TiS (I41md) by DFT (r2SCAN) => Re εr at 633 nm wavelength 2.1, ε″(633 nm) 17
Au1 La2 P3 Pd4 (P-4m2, no. 115) by DFT (r2SCAN) => Re εr at 633 nm wavelength 2.7, ε″(633 nm) 12
B4 Ca1 Pt6 (P-3m1, no. 164) by DFT (r2SCAN) => Re εr at 633 nm wavelength -5.4, ε″(633 nm) 16
Ba2 Pt1 Sn2 (C2/m, no. 12) by DFT (r2SCAN) => Re εr at 633 nm wavelength 3.5, ε″(633 nm) 11
Ca2Pd3CuSi4 (P-4m2) by DFT (r2SCAN) => Re εr at 633 nm wavelength -12, ε″(633 nm) 12
Y2Pt3AgAl4 (P-4m2) by DFT (r2SCAN) => Re εr at 633 nm wavelength -9.7, ε″(633 nm) 13
La4 Sr1 Te5 (I4/mmm, no. 139) by r²SCAN+rVV10 => Re εr at 633 nm wavelength 0.69, ε″(633 nm) 3.6
Ge1 Ir2 Si1 (P21/m, no. 11) by DFT (r2SCAN) => Re εr at 633 nm wavelength 9.8, ε″(633 nm) 9.6
Mo3 Ti1 V1 W1 (P21/m, no. 11) by DFT (r2SCAN) => Re εr at 633 nm wavelength -2.1, ε″(633 nm) 28
Ru2Ge (Pnma) by DFT (r2SCAN) => Re εr at 633 nm wavelength -0.25, ε″(633 nm) 33
Al3 Au4 Cu4 (I4/mmm, no. 139) by DFT (r2SCAN) => Re εr at 633 nm wavelength -18, ε″(633 nm) 14
Al1 La2 Pt4 Zn3 (P-4m2, no. 115) by DFT (r2SCAN) => Re εr at 633 nm wavelength -6.4, ε″(633 nm) 13